Cd(OH)Cl (cadmium hydroxide chloride) (R3m) by HSE → computed direct band gap 4.16 eV
Sr3VO4(AsO4) (R3) by HSE → computed direct band gap 5.67 eV
Tl2Cr3O12 (R-3) by r2SCAN+U → computed direct band gap 2.23 eV
Cu5AuGa2Al4O12 (P2/m) by HSE → computed direct band gap 2.90 eV